ZrGeO₄ (P4̄m2); PBE (remark: doubtful); hole effective mass (harmonic mean over directions): 1.628 m₀
InGa₃Se₂S₂ (P3m1); LDA; hole effective mass (harmonic mean over directions): 0.229 m₀
Na₂BaMgPNO₈ (P3); WC (remark: doubtful); hole effective mass (harmonic mean over directions): 3.089 m₀
Hf₂IrAgSn₂ (R3m), -0.8% [11̄00] uniaxial strain; LDA; hole effective mass (harmonic mean over directions): 0.472 m₀; strain energy: 0.765 meV/atom; axial stress under uniaxial loading (tensile positive): -1.427 GPa
WO2Cl2 (Pmc21); LDA (remark: doubtful); hole effective mass (harmonic mean over directions): 1.792 m₀
HfZrGe2O8 (P422); PBEsol (remark: doubtful); hole effective mass (harmonic mean over directions): 3.089 m₀
kyanite (Al2SiO5) (P-1), at 4.5 GPa; PBEsol; hole effective mass (harmonic mean over directions): 2.275 m₀
NaLiNb₂O₆ (R3), +3.6% biaxial strain in (0001), no Poisson relaxation; mBJ (remark: doubtful); hole effective mass (harmonic mean over directions): 3.972 m₀
R-Nb₂O₅; PBEsol; hole effective mass (harmonic mean over directions): 1.964 m₀
YInN₂ (Imm2); r2SCAN (remark: doubtful); hole effective mass (harmonic mean over directions): 0.823 m₀
cubic BaZrO₃ (Pm3̄m), +1.5% [001] uniaxial strain; mBJ (remark: doubtful); hole effective mass (harmonic mean over directions): 1.504 m₀
Pd₃Nb₂Se₈ (Pbam), -3.6% biaxial strain in (010), no Poisson relaxation; PBE (remark: doubtful: the gap is so narrow that the bands may be inverted); hole effective mass (harmonic mean over directions): 1.136 m₀
MgCdZn₂S₄ (Pm); PBEsol+D3(BJ) (remark: doubtful); hole effective mass (harmonic mean over directions): 0.409 m₀
wurtzite MgTe; revPBE; hole effective mass (harmonic mean over directions): 0.484 m₀
SiGeP₂O (P2₁), (010) in-plane biaxial strain of +1%; LAK; hole effective mass (harmonic mean over directions): 0.881 m₀
Tl₃BrI₂ (P4/mmm); LDA (remark: doubtful); hole effective mass (harmonic mean over directions): 0.280 m₀
LuZrNO₂ (Pmma); PBE; hole effective mass (harmonic mean over directions): 0.517 m₀
Pb₂CaMoO₆ (Fm3̄m); PBEsol (remark: doubtful); hole effective mass (harmonic mean over directions): 1.876 m₀
TiSiO₄ (P3̄m1); SCAN; hole effective mass (harmonic mean over directions): 1.156 m₀
LiAuI4 (P21/c), +1.5% biaxial strain in the (001) plane, other dimensions held; LDA; hole effective mass (harmonic mean over directions): 0.939 m₀
ordered GeS₀.₅Se₀.₅, atomically thin sheet; LDA; hole effective mass (harmonic mean over directions): 0.317 m₀
WMoS₂Se₂ (P6̄m2); PBE+D3(BJ); hole effective mass (harmonic mean over directions): 0.753 m₀; G_VRH: 46.17 GPa; E_VRH: 110.6 GPa; single-crystal elastic constant C11: 218.4 GPa; single-crystal elastic constant C12: 45.53 GPa
ordered Sn₀.₇₅Si₀.₂₅C (P4̄3m), (001) in-plane biaxial strain of -1.6%; PBE+D3; hole effective mass (harmonic mean over directions): 0.505 m₀; strain energy: 6.286 meV/atom; average in-plane stress (σxx + σyy)/2 (tensile > 0): -4.371 GPa
BVO₄ (I4̄), pressure: 6 GPa; PBE; hole effective mass (harmonic mean over directions): 2.800 m₀
ordered Cd₀.₂₅Mg₀.₇₅O (P4̄m2); LDA (remark: doubtful); hole effective mass (harmonic mean over directions): 1.114 m₀
Sn₂ZrHfO₆ (R3m); PBE; hole effective mass (harmonic mean over directions): 0.902 m₀
HfSi₃O₈ (C2/m); PBEsol; hole effective mass (harmonic mean over directions): 1.545 m₀
Hf₄Sn₂SiGeO₁₆ (Pmmm), +1% [010] uniaxial strain; PBE; hole effective mass (harmonic mean over directions): 1.766 m₀; strain energy: 1.058 meV/atom; axial stress under uniaxial loading (tensile positive): 3.054 GPa
Mg₃SSe₂ (I4̄m2); optB88-vdW (remark: doubtful); hole effective mass (harmonic mean over directions): 0.640 m₀
LuScSi₂O₇ (C2), +3.6% biaxial strain in (100), no Poisson relaxation; optB88-vdW (remark: doubtful); hole effective mass (harmonic mean over directions): 3.528 m₀
Y₃TlZnP₄ (P4̄3m); LDA; hole effective mass (harmonic mean over directions): 0.752 m₀; G_VRH: 7.33 GPa; E_VRH: 20.90 GPa; single-crystal elastic constant C11: 66.34 GPa; single-crystal elastic constant C12: 36.61 GPa
ordered In₀.₅Ga₀.₅S (P6₃mc), (0001) in-plane biaxial strain of +1.5%; r²SCAN+D3(BJ); hole effective mass (harmonic mean over directions): 0.369 m₀; strain energy: 3.629 meV/atom; average in-plane stress (σxx + σyy)/2 (tensile > 0): 1.683 GPa